First-principles data

Within r2SCAN, UAl3 (I4/mmm, no. 139) is found to have a spin polarisation of the current, negative for the minority spin of 0.00 %, a lowest plasma frequency of any direction of 2.68 eV, a highest plasma frequency of any direction of 4.32 eV, a resistivity times mean free path of 18.1 10⁻¹⁶ Ω m², a resistivity times mean free path, along the best axis of 12.5 10⁻¹⁶ Ω m² and a resistivity times mean free path, along the worst axis of 23.5 10⁻¹⁶ Ω m².

Within r2SCAN, NiRu2Al3 (Cmmm, no. 65) is found to have a spin polarisation of the current, negative for the minority spin of 0.00 %, a lowest plasma frequency of any direction of 4.14 eV, a highest plasma frequency of any direction of 5.57 eV, a resistivity times mean free path of 15.3 10⁻¹⁶ Ω m², a resistivity times mean free path, along the best axis of 12.2 10⁻¹⁶ Ω m² and a resistivity times mean free path, along the worst axis of 20.5 10⁻¹⁶ Ω m².

Within r2SCAN, Zr6Tc3Ni13Si7 (R3m, no. 160) is found to have a spin polarisation of the current, negative for the minority spin of 0.00 %, a lowest plasma frequency of any direction of 1.29 eV, a highest plasma frequency of any direction of 1.68 eV, a resistivity times mean free path of 33.9 10⁻¹⁶ Ω m², a resistivity times mean free path, along the best axis of 26.3 10⁻¹⁶ Ω m² and a resistivity times mean free path, along the worst axis of 39.6 10⁻¹⁶ Ω m².

Within r2SCAN, MnIr3 (P63/mmc, no. 194) is found to have a spin polarisation of the current, negative for the minority spin of 0.00 %, a lowest plasma frequency of any direction of 2.74 eV, a highest plasma frequency of any direction of 3.74 eV, a resistivity times mean free path of 13.2 10⁻¹⁶ Ω m², a resistivity times mean free path, along the best axis of 9.0 10⁻¹⁶ Ω m² and a resistivity times mean free path, along the worst axis of 17.1 10⁻¹⁶ Ω m².

Within r2SCAN, W2ReRh3 (P2/m) is found to have a spin polarisation of the current, negative for the minority spin of 0.00 %, a lowest plasma frequency of any direction of 4.86 eV, a highest plasma frequency of any direction of 6.99 eV, a resistivity times mean free path of 8.4 10⁻¹⁶ Ω m², a resistivity times mean free path, along the best axis of 6.2 10⁻¹⁶ Ω m² and a resistivity times mean free path, along the worst axis of 11.0 10⁻¹⁶ Ω m².

TiRh3Al2 (P-3m1, no. 164) was studied in r2SCAN, where its spin polarisation of the current, negative for the minority spin equals 0.00 %, its lowest plasma frequency of any direction equals 3.41 eV, its highest plasma frequency of any direction equals 3.48 eV, its resistivity times mean free path equals 14.2 10⁻¹⁶ Ω m², its resistivity times mean free path, along the best axis equals 13.9 10⁻¹⁶ Ω m² and its resistivity times mean free path, along the worst axis equals 14.7 10⁻¹⁶ Ω m².

ZrMnAl (Imma) was studied in r2SCAN, where its spin polarisation of the current, negative for the minority spin equals 19 %, its lowest plasma frequency of any direction equals 2.86 eV, its highest plasma frequency of any direction equals 3.70 eV, its resistivity times mean free path equals 16.1 10⁻¹⁶ Ω m², its resistivity times mean free path, along the best axis equals 13.1 10⁻¹⁶ Ω m² and its resistivity times mean free path, along the worst axis equals 18.5 10⁻¹⁶ Ω m².

Co4Ni4PtAl (Cmmm, no. 65) was studied in r2SCAN, where its spin polarisation of the current, negative for the minority spin equals 50 %, its lowest plasma frequency of any direction equals 3.89 eV, its highest plasma frequency of any direction equals 4.87 eV, its resistivity times mean free path equals 11.7 10⁻¹⁶ Ω m², its resistivity times mean free path, along the best axis equals 9.8 10⁻¹⁶ Ω m² and its resistivity times mean free path, along the worst axis equals 18.1 10⁻¹⁶ Ω m².

Within r2SCAN, HfTa3Ni2 (Fmm2, no. 42) is found to have a spin polarisation of the current, negative for the minority spin of 0.00 %, a lowest plasma frequency of any direction of 3.22 eV, a highest plasma frequency of any direction of 3.69 eV, a resistivity times mean free path of 11.5 10⁻¹⁶ Ω m², a resistivity times mean free path, along the best axis of 10.4 10⁻¹⁶ Ω m² and a resistivity times mean free path, along the worst axis of 13.5 10⁻¹⁶ Ω m².

Within r2SCAN, Cu2Al3 (P-3m1, no. 164) is found to have a spin polarisation of the current, negative for the minority spin of 0.00 %, a lowest plasma frequency of any direction of 5.79 eV, a highest plasma frequency of any direction of 6.42 eV, a resistivity times mean free path of 14.0 10⁻¹⁶ Ω m², a resistivity times mean free path, along the best axis of 13.3 10⁻¹⁶ Ω m² and a resistivity times mean free path, along the worst axis of 15.5 10⁻¹⁶ Ω m².

Within r2SCAN, ScVRu2 (Fm-3m, no. 225) is found to have a spin polarisation of the current, negative for the minority spin of 0.00 %, a lowest plasma frequency of any direction of 3.17 eV, a highest plasma frequency of any direction of 3.17 eV, a resistivity times mean free path of 28.7 10⁻¹⁶ Ω m², a resistivity times mean free path, along the best axis of 28.7 10⁻¹⁶ Ω m² and a resistivity times mean free path, along the worst axis of 28.7 10⁻¹⁶ Ω m².

Within r2SCAN, NbRh (Pmma, no. 51) is found to have a spin polarisation of the current, negative for the minority spin of 0.00 %, a lowest plasma frequency of any direction of 4.32 eV, a highest plasma frequency of any direction of 5.94 eV, a resistivity times mean free path of 8.3 10⁻¹⁶ Ω m², a resistivity times mean free path, along the best axis of 6.7 10⁻¹⁶ Ω m² and a resistivity times mean free path, along the worst axis of 12.3 10⁻¹⁶ Ω m².

Ti3Ni12Al (Im-3m) was studied in r2SCAN, where its spin polarisation of the current, negative for the minority spin equals 0.00 %, its lowest plasma frequency of any direction equals 2.53 eV, its highest plasma frequency of any direction equals 2.53 eV, its resistivity times mean free path equals 25.0 10⁻¹⁶ Ω m², its resistivity times mean free path, along the best axis equals 25.0 10⁻¹⁶ Ω m² and its resistivity times mean free path, along the worst axis equals 25.0 10⁻¹⁶ Ω m².

Within r2SCAN, HfNi (Pnma, no. 62) is found to have a spin polarisation of the current, negative for the minority spin of 0.00 %, a lowest plasma frequency of any direction of 3.11 eV, a highest plasma frequency of any direction of 3.59 eV, a resistivity times mean free path of 16.3 10⁻¹⁶ Ω m², a resistivity times mean free path, along the best axis of 13.9 10⁻¹⁶ Ω m² and a resistivity times mean free path, along the worst axis of 19.4 10⁻¹⁶ Ω m².

ordered Hf0.75Zr0.25Ni (Pmm2, no. 25) was studied in r2SCAN, where its spin polarisation of the current, negative for the minority spin equals 0.00 %, its lowest plasma frequency of any direction equals 3.37 eV, its highest plasma frequency of any direction equals 4.13 eV, its resistivity times mean free path equals 15.6 10⁻¹⁶ Ω m², its resistivity times mean free path, along the best axis equals 12.3 10⁻¹⁶ Ω m² and its resistivity times mean free path, along the worst axis equals 18.7 10⁻¹⁶ Ω m².

Ta2FeOsAl2 (Cmcm, no. 63) was studied in r2SCAN, where its spin polarisation of the current, negative for the minority spin equals 2 %, its lowest plasma frequency of any direction equals 2.34 eV, its highest plasma frequency of any direction equals 2.85 eV, its resistivity times mean free path equals 22.7 10⁻¹⁶ Ω m², its resistivity times mean free path, along the best axis equals 19.8 10⁻¹⁶ Ω m² and its resistivity times mean free path, along the worst axis equals 27.1 10⁻¹⁶ Ω m².

Within r2SCAN, Co3RuAl4 (Im-3m, no. 229) is found to have a spin polarisation of the current, negative for the minority spin of 0.00 %, a lowest plasma frequency of any direction of 4.64 eV, a highest plasma frequency of any direction of 4.64 eV, a resistivity times mean free path of 15.9 10⁻¹⁶ Ω m², a resistivity times mean free path, along the best axis of 15.9 10⁻¹⁶ Ω m² and a resistivity times mean free path, along the worst axis of 15.9 10⁻¹⁶ Ω m².

Within r2SCAN, ScTaAl2 (I4/mmm, no. 139) is found to have a spin polarisation of the current, negative for the minority spin of 0.00 %, a lowest plasma frequency of any direction of 3.86 eV, a highest plasma frequency of any direction of 4.12 eV, a resistivity times mean free path of 13.3 10⁻¹⁶ Ω m², a resistivity times mean free path, along the best axis of 13.0 10⁻¹⁶ Ω m² and a resistivity times mean free path, along the worst axis of 14.2 10⁻¹⁶ Ω m².

MnFe2Co3 (P-3m1, no. 164) was studied in r2SCAN, where its spin polarisation of the current, negative for the minority spin equals 97 %, its lowest plasma frequency of any direction equals 4.16 eV, its highest plasma frequency of any direction equals 4.77 eV, its resistivity times mean free path equals 20.8 10⁻¹⁶ Ω m², its resistivity times mean free path, along the best axis equals 18.1 10⁻¹⁶ Ω m² and its resistivity times mean free path, along the worst axis equals 22.6 10⁻¹⁶ Ω m².

Within r2SCAN, B2 CoAl is found to have a spin polarisation of the current, negative for the minority spin of 0.00 %, a lowest plasma frequency of any direction of 4.24 eV, a highest plasma frequency of any direction of 4.24 eV, a resistivity times mean free path of 19.5 10⁻¹⁶ Ω m², a resistivity times mean free path, along the best axis of 19.5 10⁻¹⁶ Ω m² and a resistivity times mean free path, along the worst axis of 19.5 10⁻¹⁶ Ω m².

Within r2SCAN, CsCl-type CoSi is found to have a spin polarisation of the current, negative for the minority spin of 65 %, a lowest plasma frequency of any direction of 4.88 eV, a highest plasma frequency of any direction of 4.88 eV, a resistivity times mean free path of 17.8 10⁻¹⁶ Ω m², a resistivity times mean free path, along the best axis of 17.8 10⁻¹⁶ Ω m² and a resistivity times mean free path, along the worst axis of 17.8 10⁻¹⁶ Ω m².

Ta2Co3Al (P63/mmc, no. 194) was studied in r2SCAN, where its spin polarisation of the current, negative for the minority spin equals 11 %, its lowest plasma frequency of any direction equals 2.59 eV, its highest plasma frequency of any direction equals 2.96 eV, its resistivity times mean free path equals 15.5 10⁻¹⁶ Ω m², its resistivity times mean free path, along the best axis equals 14.2 10⁻¹⁶ Ω m² and its resistivity times mean free path, along the worst axis equals 19.0 10⁻¹⁶ Ω m².

Within r2SCAN, YRu2Si2 (I4/mmm, no. 139) is found to have a spin polarisation of the current, negative for the minority spin of 0.00 %, a lowest plasma frequency of any direction of 4.24 eV, a highest plasma frequency of any direction of 5.54 eV, a resistivity times mean free path of 13.4 10⁻¹⁶ Ω m², a resistivity times mean free path, along the best axis of 9.9 10⁻¹⁶ Ω m² and a resistivity times mean free path, along the worst axis of 16.2 10⁻¹⁶ Ω m².

Within r2SCAN, CrB-type ThIr is found to have a spin polarisation of the current, negative for the minority spin of 0.00 %, a lowest plasma frequency of any direction of 4.86 eV, a highest plasma frequency of any direction of 6.12 eV, a resistivity times mean free path of 11.5 10⁻¹⁶ Ω m², a resistivity times mean free path, along the best axis of 9.5 10⁻¹⁶ Ω m² and a resistivity times mean free path, along the worst axis of 14.8 10⁻¹⁶ Ω m².

Ta3W2Ni4 (I4/mmm) was studied in r2SCAN, where its spin polarisation of the current, negative for the minority spin equals 0.00 %, its lowest plasma frequency of any direction equals 2.43 eV, its highest plasma frequency of any direction equals 4.20 eV, its resistivity times mean free path equals 15.4 10⁻¹⁶ Ω m², its resistivity times mean free path, along the best axis equals 12.0 10⁻¹⁶ Ω m² and its resistivity times mean free path, along the worst axis equals 34.1 10⁻¹⁶ Ω m².

Within r2SCAN, VRu5Ir2 (Amm2, no. 38) is found to have a spin polarisation of the current, negative for the minority spin of 0.00 %, a lowest plasma frequency of any direction of 4.55 eV, a highest plasma frequency of any direction of 5.66 eV, a resistivity times mean free path of 10.1 10⁻¹⁶ Ω m², a resistivity times mean free path, along the best axis of 8.9 10⁻¹⁶ Ω m² and a resistivity times mean free path, along the worst axis of 13.7 10⁻¹⁶ Ω m².

BaCo2Si2 (P21/c, no. 14) was studied in r2SCAN, where its spin polarisation of the current, negative for the minority spin equals 0.00 %, its lowest plasma frequency of any direction equals 1.40 eV, its highest plasma frequency of any direction equals 2.78 eV, its resistivity times mean free path equals 31.9 10⁻¹⁶ Ω m², its resistivity times mean free path, along the best axis equals 17.3 10⁻¹⁶ Ω m² and its resistivity times mean free path, along the worst axis equals 63.0 10⁻¹⁶ Ω m².

Within r2SCAN, LuCo (Pm-3m) is found to have a spin polarisation of the current, negative for the minority spin of 0.00 %, a lowest plasma frequency of any direction of 3.66 eV, a highest plasma frequency of any direction of 3.66 eV, a resistivity times mean free path of 20.5 10⁻¹⁶ Ω m², a resistivity times mean free path, along the best axis of 20.5 10⁻¹⁶ Ω m² and a resistivity times mean free path, along the worst axis of 20.5 10⁻¹⁶ Ω m².

TiTaAl2 (I4/mmm) was studied in r2SCAN, where its spin polarisation of the current, negative for the minority spin equals 0.00 %, its lowest plasma frequency of any direction equals 5.03 eV, its highest plasma frequency of any direction equals 5.05 eV, its resistivity times mean free path equals 11.3 10⁻¹⁶ Ω m², its resistivity times mean free path, along the best axis equals 11.2 10⁻¹⁶ Ω m² and its resistivity times mean free path, along the worst axis equals 11.5 10⁻¹⁶ Ω m².

Within r2SCAN, Ni2ZrSi (P63/mmc, no. 194) is found to have a spin polarisation of the current, negative for the minority spin of 18 %, a lowest plasma frequency of any direction of 2.06 eV, a highest plasma frequency of any direction of 4.02 eV, a resistivity times mean free path of 16.0 10⁻¹⁶ Ω m², a resistivity times mean free path, along the best axis of 13.1 10⁻¹⁶ Ω m² and a resistivity times mean free path, along the worst axis of 29.3 10⁻¹⁶ Ω m².

Within r2SCAN, B2 HfCo (Pm-3m, no. 221) is found to have a spin polarisation of the current, negative for the minority spin of 65 %, a lowest plasma frequency of any direction of 4.70 eV, a highest plasma frequency of any direction of 4.70 eV, a resistivity times mean free path of 13.6 10⁻¹⁶ Ω m², a resistivity times mean free path, along the best axis of 13.6 10⁻¹⁶ Ω m² and a resistivity times mean free path, along the worst axis of 13.6 10⁻¹⁶ Ω m².

Re3MnIr4 (Pmma, no. 51) was studied in r2SCAN, where its spin polarisation of the current, negative for the minority spin equals 0.00 %, its lowest plasma frequency of any direction equals 1.77 eV, its highest plasma frequency of any direction equals 4.99 eV, its resistivity times mean free path equals 15.7 10⁻¹⁶ Ω m², its resistivity times mean free path, along the best axis equals 10.0 10⁻¹⁶ Ω m² and its resistivity times mean free path, along the worst axis equals 57.4 10⁻¹⁶ Ω m².